First-principles data

With r²SCAN, we obtain for Ag at the interface of a Σ7 (0001) twist bicrystal of hcp Ru (on Ru sites, solute coverage 2.26 atoms/nm²) (remark: the solute changed the boundary's structure) a smallest distance between an silver atom and any ruthenium atom of 2.51 angstrom, a QTAIM (Bader) atomic charge of the Ag solute of -0.10 e and a dilation normal to the GB plane relative to the clean GB of 0.06 angstrom.